crystal & system & theory & longest distance from Cd to its first shell of neighbours [Å] & mean transverse strain [%] \\
\hline
orthorhombic perovskite CdSnO$_3$ & [010] axis strained uniaxially by +1.5% & DFT (r2SCAN) & 2.863 & -0.395 \\